formula, space group, system, method, remark, result
bare α-Al₂O₃(11̄02) slab, -, "ordered monolayer of the alcohol C18H38O (R-OH → RO* + H*, R = octadecyl, H* on a surface anion), coverage 2.74 molecules nm⁻², 2 per surface cell", rev-vdW-DF2, not checked against measurements, "per-molecule reaction energy ΔE_r (from the uncoated surface and gaseous reactant, ΔE_r < 0 favorable) -3.17 eV; monolayer formation energy per unit area from the uncoated surface and the gas (negative if favourable) -8.7 eV/nm²"
gaseous Nb(tBu)Cl4, -, name: (tert-butyl)tetrachloroniobium, ωB97X-D3(BJ), -, q_Hirshfeld(Nb) 0.74 e; net charge on the tert-butyl ligand from Hirshfeld population analysis -0.02 e; lowest Cl Hirshfeld atomic charge -0.20 e; maximum Hirshfeld atomic charge q_max(Cl) -0.16 e
"lone Sb ad-atom directly on GaAs(110), with no layer in between", -, -, transition-state theory on r2SCAN+rVV10, this method missed its lab check on barriers, Γ_hop per path in the second easiest direction at 25 °C 1.9e-08 s⁻¹; Γ_hop per path in the second easiest direction at 100 °C 0.00022 s⁻¹; Γ_hop per path in the second easiest direction at 250 °C 9.7 s⁻¹; Γ_hop per path in the second easiest direction at 400 °C 3600 s⁻¹
interface diffusion of Pt along the Cu(111)‖3C-SiC(111) coincidence interface (Si-terminated 3C-SiC), -, "surface cell ratio 13:9, misorientation 13.9°, ε1 = -1.4% and ε2 = -1.4% in SiC", PBEsol, the same calculation in r2SCAN missed its lab check; an idealized interface, diffusion barrier of the Pt_CuV_Cu pair along [1̄01] 1.11 eV; diffusion barrier of the Pt_CuV_Cu pair along [12̄1] 1.11 eV
CH₃CH₂I on Me-amd-precovered Ir(111) (2.5 Me-amd/nm²), -, "1.61 nm² cell, Me-amd: N,N'-dimethylacetamidinate", rev-vdW-DF2, this method missed its lab check on clean surfaces; the clean surface's cell may differ in width, coverage-induced change in adsorption energy from the clean surface (positive if weaker) 0.42 eV
In-Zn-O in the amorphous phase (In:Zn at. ratio 1:5), -, "Zn atom (bonded to 5 O; 3.89 Å from the defect) at an O vacancy holding one H (charge +1; as H on metal; the missing O was bonded to 4 Zn; nearest metals Zn at 1.9 Å, Zn at 2.0 Å, Zn at 2.2 Å, Zn at 2.3 Å and Zn at 2.7 Å)", HSE06 on r2SCAN geometries, such values missed their lab check; a learned potential made the glass, ⁶⁷Zn quadrupole coupling constant (C_Q) 10.3 MHz
non-crystalline In–Ga–Zn oxide with [In]:[Ga]:[Zn] = 3:1:2, -, "O atom (bonded to 2 In and 1 Zn; 3.06 Å from the defect) at an O vacancy (charge +2; the missing O was bonded to 2 In and 1 Zn; nearest metals Zn at 2.2 Å, In at 2.6 Å, In at 2.6 Å, Zn at 2.9 Å and In at 3.1 Å)", HSE06 on r2SCAN geometries, such values missed their lab check; a learned potential made the glass, C_Q (e²qQ/h) of ¹⁷O 5.71 MHz
amorphous Ga-Zn oxide (Ga:Zn = 1:1), -, "Zn atom (bonded to 4 O; 1.83 Å from the defect) at an O vacancy (charge +2; the missing O was bonded to 2 Ga and 1 Zn; nearest metals Zn at 1.8 Å, Ga at 2.0 Å, Ga at 2.4 Å, Ga at 3.0 Å and Zn at 3.2 Å)", LAK on r2SCAN geometries, such values missed their lab check; a learned potential made the glass, ⁶⁷Zn quadrupole coupling constant (C_Q) 34.0 MHz
amorphous In-Ga-Zn oxide (In:Ga:Zn = 1:3:2), -, "O atom (neighbours Ga at 1.87 Å (which has 4 O), Zn at 2.13 Å (5 O), Ga at 2.19 Å (5 O), In at 2.26 Å (6 O); 2.6 Å from the defect) at an O vacancy (charge +2; the missing O was bonded to 1 In and 2 Ga; nearest metals In at 2.2 Å, Ga at 2.4 Å, Ga at 2.8 Å, Ga at 2.9 Å and Zn at 3.0 Å), 1 eV broadening, energy scale calibrated to ZnO's measured peak", LAK with a full core hole on r2SCAN geometries, such values missed their lab check; a learned potential made the glass, oxygen K-edge XAS onset (0.25 Mb cross-section threshold) 531.83 eV; center of mass of the O K-edge XAS spectrum between 528 and 548 eV 538.75 eV; O K-edge XAS peak position (1st of 4 peaks) 533.2 eV; energy position of oxygen K-edge XANES peak 2 of 4 537.2 eV; photon energy at the 3rd of 4 O K-edge absorption maxima 540.4 eV; O K-edge XAS peak position (4th of 4 peaks) 543.1 eV
clean Ta(110) surface, -, "surface Ta atom (bonded to 2 H and 10 Ta, and to S of the adsorbate; 0.1 Å above the adsorbate-free surface's top heavy atom) beside reacted H2S (split into S (on Ta) and 2 × H (on Ta)), adsorbate coverage of 0.81 per nm²", r2SCAN on r2SCAN+rVV10 geometries, other products may be lower, "atoms-in-molecules (AIM) charge on Ta in the ground state 0.58 e; final-state Bader charge of Ta, including the core-hole charge -0.13 e"
the transition state of the gas-phase protolysis Ta(CH3)Cl2I2 + HI → TaCl2I3 + CH4, -, singlet path, ωB97X-D3(BJ), -, magnitude of ν_imag 201 1/cm; Σq_Hirshfeld (atoms of reactant 1) -0.07 e
In-Ga-O in the amorphous phase (In:Ga at. ratio 1:1), -, "Ga atom (bonded to 6 O at 1.86 to 2.21 Å), defect-free, melt-quenched sample 6", r²SCAN, such values missed their lab check; a learned potential made the glass, ⁷¹Ga C_Q -22.0 MHz; EFG asymmetry parameter η 0.28
platinum dialuminide, "Fm3̄m, cubic", cadmium incorporated on the platinum sublattice (CdPt), RPBE on r2SCAN geometries, not checked against measurements, "defect formation energy of dissolved Cd, chemical potentials fixed by bulk Cd and bulk Pt 3.23 eV"
"Ni(CH₂CHCH₂)₂* → Ni(CH₂CHCH₂)(CH₂CHCH)* + H* step on Ni-terminated δ-Ni₂Si(100), indexed with b < a < c, at an Si precoverage of 13.4 nm⁻²", -, in-plane cell area 1.05 nm², RPBE//rev-vdW-DF2, the surface itself rearranges, "E_a from the adsorbed reactant 1.36 eV; E_a,app (from the gas-phase reactant) -0.46 eV"
gaseous MnCp(CO)(PF3), -, name: carbonyl(cyclopentadienyl)(trifluorophosphine)manganese, binary-encounter-Bethe (BEB) theory on G0W0 levels//ωB97X-D3(BJ), not checked against measurements; a ground state's spin is unsure, total electron-impact ionization cross section Q_ion(8 eV) 0.101 Å²; total electron-impact ionization cross section Q_ion(10 eV) 0.702 Å²; total electron-impact ionization cross section Q_ion(12 eV) 1.65 Å²; total electron-impact ionization cross section Q_ion(15 eV) 3.41 Å²; total electron-impact ionization cross section Q_ion(20 eV) 7.70 Å²; total electron-impact ionization cross section Q_ion(30 eV) 15.1 Å²
bond-breaking step that turns adsorbed SiCl₂I₂ into adsorbed SiClI₂ plus chlorine adatom on Co/Si-terminated CoSi₂(110), -, -, rev-vdW-DF2, -, "d(Cl–Si) at the transition state for the bond being cleaved 2.43 angstrom; magnitude of the imaginary vibrational wavenumber at the saddle point, slab kept rigid 176 1/cm; net adsorbate charge at the transition state from Bader analysis -0.39 e; zero-point energy contribution to the forward activation barrier -0.05 eV"
the reaction SiH3N(CH3)2* → SiH2N(CH3)2* + H* on Si-terminated PtSi(011) (axes b < a < c) precovered with 3.8 CH2CHCH2 per nm², -, 1.58 nm² cell, RPBE//rev-vdW-DF2, any barrier to entering the layer is left out, "E_a,app (from the gas-phase reactant) 1.60 eV"
initially bare amorphous HfO₂ surface with O replaced by 2 F (10.0 per nm²), -, "recoil ejection of HfF from the surface, collective outward-normal kick to HfF including bridging ligands, 3 Hf-O, 2 Hf-F and 1 F-Hf surface bonds, Hf 3.39 Å below the highest atom, 1.19 nm² cell, 0 K", r²SCAN, not checked against measurements; a learned potential made the glass, unrelaxed removal energy of neutral HfF (all atoms fixed) 20.65 eV
clean Co(0001) surface, -, "surface Co atom (bonded to 9 Co, and to P of the adsorbate; 0.1 Å above the adsorbate-free surface's top heavy atom) beside intact adsorbed PH3, adsorbate coverage of 1.19 per nm²", r2SCAN ΔSCF on r2SCAN+rVV10 geometries, "its lab check passed, but had no case like this; its calibration, in a metal, may not carry over; at best metastable, as a reacted form is lower; about the mean of a spin-split line", BE(Co 2p3/2) relative to the Fermi edge with single-line experimental calibration 778.36 eV
"uncharged 180° domain wall in an SnS-type monolayer of Pb2SSe (Pb and S above, Pb and Se below)", -, "started on a row with a lower metal, two walls per 10 cells", r2SCAN+rVV10, "not checked against measurements; the walls overlap; the wall may be at a saddle, and functionals differ widely", DW energy E_DW (negative if the striped state is preferred) 2.89 meV/Å; maximum polar displacement between domain walls normalized to the single-domain value 0.87
Aurivillius-phase strontium bismuth tantalate, "Cmc2₁, orthorhombic", ruthenium incorporated on the bismuth sublattice (RuBi), r2SCAN with HSE06 band edges, less sure for a partly filled d or f shell; the host's gap is unsure, charge-state transition level (2+/+) referenced to the VBM 1.96 eV; charge-state transition level (2+/+) under the CBM 1.81 eV; charge-state transition level (+/0) referenced to the VBM 2.40 eV; charge-state transition level (+/0) under the CBM 1.36 eV; charge-state transition level (0/−) referenced to the VBM 3.08 eV; charge-state transition level (0/−) under the CBM 0.69 eV
non-crystalline In–Ga–Zn oxide with [In]:[Ga]:[Zn] = 4:2:3, -, "O atom (bonded to 1 In and 3 Zn; 2.94 Å from the defect) at an O vacancy (charge 0; the missing O was bonded to 1 In, 1 Ga and 2 Zn; nearest metals Ga at 1.5 Å, Zn at 1.7 Å, Zn at 2.1 Å, In at 2.4 Å and Zn at 3.4 Å)", HSE06 on r2SCAN geometries, such values missed their lab check; a learned potential made the glass, C_Q (e²qQ/h) of ¹⁷O 2.16 MHz
β-Si₃N₄(101̄0) with 4.5 NH₂/nm² and 4.5 NH/nm², -, "band of the antisymmetric Si-N stretch of NH bonded to two Si (one mode per cell) at the reacting site after the step N-H* + SiMe3(NMe2) → N-SiMe3* + HNMe2, in-plane cell area of 1.3 nm²", PBEsol, the product may have lower forms, mean internuclear distance r of the bonds taking part in the stretch 1.742 angstrom
zinc-blende ZnSe, -, "antisite selenium on the zinc sublattice (SeZn), spin state with total moment 0 μB for defect charge +2 and 1 μB for defect charge +1", HSE06, "the carrier changes its orbital on the way; from an extrapolated curve; such barriers missed their lab check, and real ones can be far lower", "classical e⁻ capture barrier (CCD curve crossing, q_initial = +2) 0.40 eV"
zinc-blende SiGe, -, "platinum incorporated on the silicon sublattice (PtSi), an ordered alloy, charge +1, spin 1/2, about C3v symmetry, nucleus: Ge with 3 Si at 2.39 to 2.40 Å and 1 Pt at 2.42 Å, 2.42 Å from the atom with the most spin", DD-PBE0 on HSE06 geometries, sensitive to the k-mesh, net spin within the atom's Voronoi cell 0.185 electrons
a free-standing (211) film of 5 cation layers cut from antipolar orthorhombic (Pbca) Hf0.5Zr0.5O2, -, "indexed on a 10.0 × 5.2 × 5.1 Å cell, Hf and Zr in alternate planes, in-plane lattice relaxed, with areas as cut, bare", r2SCAN+rVV10, not checked against measurements, "average net cation charge from Bader analysis in cation layer 1, counted from the termination with the higher vacuum level 2.64 e; average net cation charge from Bader analysis in cation layer 2, counted from the termination with the higher vacuum level 2.67 e; average net cation charge from Bader analysis in cation layer 3, counted from the termination with the higher vacuum level 2.67 e; average net cation charge from Bader analysis in cation layer 4, counted from the termination with the higher vacuum level 2.67 e; average net cation charge from Bader analysis in cation layer 5, counted from the termination with the higher vacuum level 2.64 e"
amorphous In-Ga oxide (In:Ga = 2:1), -, "In atom (bonded to 6 O at 2.10 to 2.56 Å), defect-free, quenched sample 7", r²SCAN, "such values missed their lab check, which had only other elements; a learned potential made the glass; the sign means little, as η is near 1", ¹¹⁵In quadrupolar coupling constant C_Q 221 MHz; EFG asymmetry parameter η 0.92
gaseous Co(CO)4, -, name: tetracarbonylcobalt, binary-encounter-Bethe (BEB) theory on G0W0 levels//ωB97X-D3(BJ), not checked against measurements, total electron-impact ionization cross section Q_ion(8 eV) 0.00502 Å²; total electron-impact ionization cross section Q_ion(10 eV) 0.319 Å²; total electron-impact ionization cross section Q_ion(12 eV) 0.817 Å²; total electron-impact ionization cross section Q_ion(15 eV) 1.49 Å²; total electron-impact ionization cross section Q_ion(20 eV) 3.89 Å²; total electron-impact ionization cross section Q_ion(30 eV) 8.60 Å²
F-43m AlSb with [Mg_Al] = 1.1×10²¹ cm⁻³ (6.25% of Al sites), -, "periodic dopant array, charge state q = 0, cell fixed to the undoped r2SCAN+rVV10 lattice, no SOC", HSE06 on r2SCAN geometries, not checked against measurements, number of free holes per dopant atom 1; calculated bandgap of the undoped material 1.738 eV
"4H-SiC:Pb (P63mc, 1.56% of Si sites, [Pb] = 7.6×10²⁰ cm⁻³)", -, "periodic neutral impurity centers of 3m symmetry, hexagonal site with a first shell of 4 C, pristine r2SCAN lattice vectors, non-SOC calculation", r²SCAN, not checked against measurements, calculated bandgap of the undoped material 2.605 eV
"AlN, layered hexagonal, buckling suppressed by constraint, cation-site dopants Ca (16.7%) and Si (16.7%)", -, "film constrained in plane to the (0001) net of the wurtzite phase, equibiaxial strain -1%, alloy modeled by one Al₃₂Ca₈Si₈N₄₈ SQS", LDA, not checked against measurements, cell parameter a 3.130 angstrom; c-axis lattice parameter 4.778 angstrom
"F transport along the coincidence interface of Ru(0001) with TiN(111), Ti-terminated", -, "surface cell ratio 16:13, misorientation 13.9°, ε1 = 0.3% and ε2 = 0.3% in TiN", PBEsol, the same calculation in r2SCAN missed its lab check; an idealized interface, diffusion barrier of the F_RuV_Ru pair along [21̄1̄0] 3.06 eV; diffusion barrier of the F_RuV_Ru pair along [011̄0] 3.06 eV; E_m(F_i) along [21̄1̄0] 1.92 eV; E_m(F_i) along [011̄0] 1.92 eV